With r2SCAN ΔSCF on r2SCAN+rVV10 geometries, we obtain for a C atom (in C5H10O2; bonded to 3 H and C; one of 3 alike) of reacted tBuCOOH (turned into C6H13O2 (with CH3 from the slab, on Si)) on amorphous SiO2 slab with 2.1 –OSiMe3/nm² and 2.1 OH/nm² on its surface (adsorbed at an areal density of 0.69/nm²) (remark: not checked against measurements; one small patch, and a learned potential made the glass; the surface is metastable, as it has a lower form; other products may be lower) a core-level C 1s binding-energy shift (relative to C bonded to 3 H and C in gaseous tBuCOOH, a mean over 3 such atoms) of -1.28 eV, an initial-state part of the C 1s shift (relative to C bonded to 3 H and C in gaseous tBuCOOH, a mean over 3 such atoms) of -0.64 eV and a final-state (screening) part of the C 1s shift (relative to C bonded to 3 H and C in gaseous tBuCOOH, a mean over 3 such atoms) of -0.64 eV.
Calculations on a C atom (in a molecule with no bond to the surface; bonded to 2 H, C and Si) of intact adsorbed Si(nPr)(OMe)3 on β-Si3N4 (0001) with surface densities of 6.0 nm⁻² for NH2 and 6.0 nm⁻² for NH (adsorbed at an areal density of 0.67/nm²) with PBEsol ΔSCF on r2SCAN+rVV10 geometries (remark: not checked against measurements) yield a core-level C 1s binding-energy shift (relative to C bonded to 2 H, C and Si in gaseous Si(nPr)(OMe)3) of -0.84 eV.
With PBEsol ΔSCF on r2SCAN+rVV10 geometries, we obtain for a C atom (bonded to H and 2 C; one of 4 alike) of intact adsorbed NiCp2 on O(2×2)/Ru(0001) surface with hcp-site O at 1/4 ML coverage (adsorbed at an areal density of 0.99/nm²) (remark: not checked against measurements; partly dissociated, with a bond stretched by over 18%) a core-level C 1s binding-energy shift (relative to C bonded to 4 H in gaseous CH4, after adding the adsorbate-free surface's work function) of -2.13 eV.
With PBEsol ΔSCF on r2SCAN+rVV10 geometries, we obtain for a C atom (in C4H11NSi; bonded to 2 H, N and C; one of 2 alike) of reacted SiH3(NEt2) (split into C4H11NSi (on Ir and O), OH (with O from the slab, with no bond to the surface) and H (on Ir)) on Ir(111)-(2×2) with 0.25 ML of O in fcc sites (adsorbed at an areal density of 0.98/nm²) (remark: not checked against measurements; other products may be lower) a core-level C 1s binding-energy shift (relative to C bonded to 2 H, N and C in gaseous SiH3(NEt2), after adding the adsorbate-free surface's work function) of -0.73 eV.
Calculations on a C atom (in a molecule with no bond to the surface; bonded to H, C and N; C-C 1.37 Å, C-N 1.38 Å) of intact adsorbed imidazole on Si(100)-(2×1) with every dimer capped by one OH and one H, the OH groups aligned on one side of the row (adsorbed at an areal density of 0.85/nm²) with HSE06 ΔSCF on r2SCAN+rVV10 geometries (remark: not checked against measurements; the surface is metastable, as it has a lower form) yield a core-level C 1s binding-energy shift (relative to C bonded to H, C and N in gaseous imidazole, 1.37 and 1.37 Å from its heavy neighbours) of -0.16 eV.
With r2SCAN ΔSCF on r2SCAN+rVV10 geometries, we obtain for a C atom (bonded to 4 Cl) of intact adsorbed CCl4 on bare Cu(111) surface (adsorbed at an areal density of 1.14/nm²) (remark: not checked against measurements; at best metastable, as a reacted form is lower) a core-level C 1s binding-energy shift (relative to C bonded to 4 Cl in gaseous CCl4, after adding the adsorbate-free surface's work function) of -3.39 eV, an initial-state part of the C 1s shift (relative to C bonded to 4 Cl in gaseous CCl4, after adding the adsorbate-free surface's work function) of 0.68 eV and a final-state (screening) part of the C 1s shift (relative to C bonded to 4 Cl in gaseous CCl4, after adding the adsorbate-free surface's work function) of -4.07 eV.
Calculations on a C atom (in a molecule with no bond to the surface; bonded to 3 F and C; one of 2 alike) of intact adsorbed hexafluoroacetylacetone (enol) on hydroxylated α-Al2O3(0001) termination with 15.3 μ-OH/nm² (adsorbed at an areal density of 0.73/nm²) with r2SCAN ΔSCF on r2SCAN+rVV10 geometries (remark: not checked against measurements; at best metastable, as a reacted form is lower; less sure, as electrons probably drifted into a level that the hole pulls down) yield a core-level C 1s binding-energy shift (relative to C bonded to 3 F and C in gaseous Hhfac, a mean over 2 such atoms) of -1.21 eV and a final-state (screening) part of the C 1s shift (relative to C bonded to 3 F and C in gaseous Hhfac, a mean over 2 such atoms) of -0.94 eV.
Calculations on a C atom (in C4F5; bonded to 2 C, and to O of the surface) of reacted hexafluorobutadiene (split into C4F5 (on O) and F (on Hf)) on aminated (001) surface of monoclinic HfO2 with 3.8 bridging NH2 and 3.8 bridging OH groups per nm² (adsorbed at an areal density of 0.95/nm²) with PBEsol ΔSCF on r2SCAN+rVV10 geometries (remark: not checked against measurements; the surface is metastable, as it has a lower form; other products may be lower) yield a core-level C 1s binding-energy shift (relative to C bonded to 2 C and F in gaseous C4F6) of -3.05 eV.
Calculations on a C atom (bonded to 3 H and C; one of 2 alike) of intact adsorbed iPrOH on bare Si0.5Ge0.5(100), with buckled dimers (p(2×2)) (coverage 0.82 per nm²) with PBEsol ΔSCF on r2SCAN+rVV10 geometries (remark: not checked against measurements; one random arrangement of the alloy) yield a core-level C 1s binding-energy shift (relative to C bonded to 3 H and C in gaseous iPrOH, a mean over 2 such atoms) of -0.61 eV.
With HSE06 ΔSCF on r2SCAN+rVV10 geometries, we obtain for a C atom (in C2H5Zn; bonded to 2 H, C and Zn) of reacted ZnEt2 (split into C2H5Zn (on O) and C2H5 (on Zn)) on hydroxylated wurtzite ZnO(0001), with 5.6 bridging OH per nm² (coverage 0.92 per nm²) (remark: not checked against measurements; the slab has an unscreened polarization field; other products may be lower) a core-level C 1s binding-energy shift (relative to C bonded to 2 H, C and Zn in gaseous ZnEt2) of -2.61 eV.
Calculations on a C atom (bonded to 3 H and O; one of 4 alike) of intact adsorbed Ti(OMe)4 on bare Mo(110) surface (adsorbed at an areal density of 0.89/nm²) with RPBE ΔSCF on r2SCAN+rVV10 geometries (remark: not checked against measurements) yield a core-level C 1s binding-energy shift (relative to C bonded to 3 H and O in gaseous Ti(OMe)4, after adding the adsorbate-free surface's work function) of -1.19 eV.
Calculations on a C atom (in C4H10AlO; bonded to 3 H and Al) of the adsorbed product of the step O-H* + AlMe2(OiPr) → O-AlMe(OiPr)* + CH4 on hydroxylated m-ZrO2(001) slab with 7.5 bridge-bonded OH per nm² of surface (adsorbed at an areal density of 0.93/nm²) with PBEsol ΔSCF on r2SCAN+rVV10 geometries (remark: not checked against measurements; the product may have lower forms) yield a core-level C 1s binding-energy shift (relative to C bonded to 3 H and Al in gaseous AlMe2(OiPr)) of -1.43 eV.
With RPBE ΔSCF on r2SCAN+rVV10 geometries, we obtain for a C atom (bonded to 3 H and N; one of 8 alike) of intact adsorbed Sn(NMe2)4 on clean TiN(100) (adsorbed at an areal density of 0.86/nm²) (remark: not checked against measurements; at best metastable, as a reacted form is lower; the hole is probably overscreened in this small cell) a core-level C 1s binding-energy shift (relative to C bonded to 3 H and N in gaseous Sn(NMe2)4, after adding the adsorbate-free surface's work function) of -1.63 eV.
Calculations on a C atom (in C8H10O2Ru; bonded to 3 C and Ru; one of 2 alike) of the adsorbed product of the step Ru(dmbd)(CO)3 → Ru(dmbd)(CO)2* + CO* (dmbd = 2,3-dimethylbutadiene) on Pt(111)-(2×2) with 0.25 ML of O in fcc sites (adsorbed at an areal density of 0.94/nm²) with RPBE ΔSCF on r2SCAN+rVV10 geometries (remark: not checked against measurements; the program warned about the relaxation's electronic state; the product may have lower forms) yield a core-level C 1s binding-energy shift (relative to C bonded to 3 C and Ru in gaseous Ru(dmbd)(CO)3, after adding the adsorbate-free surface's work function) of -0.62 eV.
Calculations on a C atom (in CH3; bonded to 3 H, and to Ge of the surface; one of 2 alike) of the adsorbed product of the step InMe2* → InMe* + Me* (earlier: InMe3 dissociates at its bond to Me) on bare Ge(100), with buckled dimers (p(2×2)) (coverage 0.78 per nm²) with HSE06 ΔSCF on r2SCAN+rVV10 geometries (remark: not checked against measurements; the product may have lower forms) yield a core-level C 1s binding-energy shift (relative to C bonded to 3 H and In in gaseous InMe3) of -0.76 eV.
With HSE06 ΔSCF on r2SCAN+rVV10 geometries, we obtain for a C atom (bonded to H, 2 C and Co; one of 5 alike) of intact adsorbed CoCp(CO)2 on clean GaN(10-10) (adsorbed at an areal density of 1.01/nm²) (remark: not checked against measurements) a core-level C 1s binding-energy shift (relative to C bonded to H, 2 C and Co in gaseous CoCp(CO)2) of -0.67 eV.